Simulation summary

compound & space group & theory & result \\
\hline
Cd2ZnTe2Se & Imm2, orthorhombic & r2SCAN & ΔE_f -0.6 eV/atom \\
Gd2BeSi3 (gadolinium beryllium silicide) & Fmmm, orthorhombic & r2SCAN & cell volume per atom 18 Å^3/atom \\